First-principles data

## Ca1 Co2 Sb1 Si1 (space group I4mm), (001) biaxial strain, ε = -1.2%
rMS-RPBEl results
density of electronic states g(E) within roughly 0.2 eV on either side of the Fermi level: 0.425 states/eV per atom